Simulation summary

Ac2AgPO2 (space group P63/mmc, no. 194) by r²SCAN → net magnetization 0.00 μB/atom
La7Nb16N32 (space group Cm, no. 8) by r²SCAN → net magnetization 0.00 μB/atom